Simulation summary

Compound	Symmetry	Method	Result	observed
ZnK4P2	#166	r²SCAN	calculated density 1.97 g/cc; decomposition energy ΔEd (compound minus competing phases) -75 meV per atom; cohesive energy 2.19 eV per atom	-
bismuth selenobromide (BiSeBr)	#59	r²SCAN+rVV10	calculated density 6.37 g/cc; cohesive energy 2.83 eV per atom	BiSeBr (Pnma): density = 6.94 g/cm³ (298 K, X-ray)
Bi3Ba2Li	#129	r²SCAN+rVV10	calculated density 7.29 g/cc; cohesive energy 3.15 eV per atom; DOS at the Fermi level 0.219 per eV per atom	-
SrBa2Br4Cl2	#6	r²SCAN	calculated density 4.45 g/cc; decomposition energy ΔEd (compound minus competing phases) 15 meV per atom; cohesive energy 4.18 eV per atom	-